Calculated properties

| Compound | System | Theory | Remark | ¹⁷O quadrupolar coupling constant C_Q [MHz] | Asymmetry parameter η of the electric field gradient tensor |
|---|---|---|---|---|---|
| InGaZnO4 in the amorphous state | O atom (bonded to 1 In and 3 Zn; 3.88 Å from the defect) at an O vacancy (charge 0; the missing O was bonded to 1 In, 1 Ga and 1 Zn; nearest metals In at 1.6 Å, Ga at 1.6 Å, Zn at 2.7 Å, Zn at 3.1 Å and Ga at 3.4 Å) | r2SCAN meta-GGA | such values missed their lab check; a learned potential made the glass | -1.15 | 0.36 |